DFT results

crystal; space group; functional; volume [Å3/atom]
3R-NbS2; R3m; rev-vdW-DF2; 19.4